First-principles data

We ran r²SCAN on PdIr3La2As4 [P-4m2] and found that its mean interband ε2 from 800 to 2500 nm is 29. We ran r²SCAN on Pd5Cu2Au [I4/mmm] and found that its mean interband ε2 from 800 to 2500 nm is 33.